First-principles data

one-shot HSE06 on r²SCAN+rVV10 orbitals and geometries predicts that a free-standing (-111) slab of monoclinic (P21/c) ZrO2 with 6 cation layers (bare, doped with 2 N for O and 1 O vacancy per 44 Å² cell, dopants in the second cation layer) (remark: not checked against measurements; the k-mesh can miss a band edge) has an ionisation energy (face near the dopants) of 7.63 eV, an ionisation energy (far face) of 7.33 eV, an electron affinity (face near the dopants) of 3.25 eV, an electron affinity (far face) of 2.96 eV and a calculated band gap (counting any surface states) of 4.37 eV.
r²SCAN+rVV10 gives a free-standing (110) film of 4 cation layers cut from tetragonal (P42/nmc) HfO2 (indexed on a 3.6 × 3.6 × 5.2 Å cell, with 2 × (O replaced by 2 F) on each face per 26 Å² cell) (remark: not checked against measurements; the film left that phase as it relaxed, and what it became depends on the search; the k-mesh can miss a band edge) an ionisation energy (mean of both faces) of 7.71 eV, an electron affinity (mean of both faces) of 2.94 eV and a calculated band gap (counting any surface states) of 4.77 eV.